Simulation summary

Crystal	Functional	VBO (LiF relative to GaP) [eV]	CBO (LiF relative to GaP) [eV]
LiF(100)/GaP(100) interface	r2SCAN+rVV10 with HSE06 band edges	-5.47	4.17